{"formula": "cubic IrSrCsH₆", "sg": "F4̄3m", "case": "on the lattice of CsBaIrH6", "xc": "r²SCAN", "calculated smallest direct gap [eV]": 3.272}
{"formula": "Mo2N", "sg": "P-31m", "xc": "WC", "density of states within about 0.2 eV of the Fermi level [states/eV per atom]": 0.616}
{"formula": "tetragonal ordered TaW₀.₅Mo₀.₅", "sg": "P4/mmm", "xc": "PBEsol", "volume [Å³ per atom]": 16.4}
{"formula": "hexagonal CuLaSi", "sg": "P6̄m2", "xc": "r²SCAN", "calculated band gap [eV]": 0.00}
{"formula": "orthorhombic ordered Sn₀.₅Ge₀.₅O₂", "sg": "Pmmm", "case": "+4.5% uniaxial strain along [100], other dimensions held", "xc": "DD-r2SCANH", "calculated smallest direct gap [eV]": 2.981}
{"formula": "TaRuCo", "sg": "P63/mmc", "case": "+1.5% uniaxial strain along [0001]", "xc": "HSE06", "volume [Å³ per atom]": 13.5}
{"formula": "triclinic InSr₂NaI₂Br₄", "sg": "P1", "case": "at 2 GPa", "xc": "BEEF-vdW", "volume [Å³ per atom]": 35.0}
{"formula": "trigonal ZrCu₂As₂", "sg": "P3̄m1", "xc": "HSE06", "remark": "without LO-TO splitting", "highest zone-center phonon [cm⁻¹]": 226}
{"formula": "rhombohedral ordered Hg₀.₇₅Cd₀.₂₅S₀.₂₅Se₀.₇₅", "sg": "R3m", "xc": "SevenNet-l3i5 (machine-learned potential)", "lowest optical phonon at the zone centre (negative if imaginary) [cm⁻¹]": -72.38}
{"formula": "cubic Si", "sg": "Ia3̄", "case": "+1.5% biaxial strain in the (110) plane, other dimensions held", "xc": "r²SCAN", "remark": "doubtful: differences from other cells or methods may come from unequal k-meshes, smearings or other settings", "lowest optical phonon at the zone centre (negative if imaginary) [cm⁻¹]": 175.7}
{"formula": "orthorhombic GaB₃Sb₄", "sg": "Pmm2", "xc": "r²SCAN", "formation energy [eV per atom]": 0.28}
{"formula": "orthorhombic AgPdLaCa", "sg": "Amm2", "xc": "TPSS", "density of states within about 0.2 eV of the Fermi level [states/eV per atom]": 0.703, "mean Fermi velocity [10⁵ m/s]": 4.012}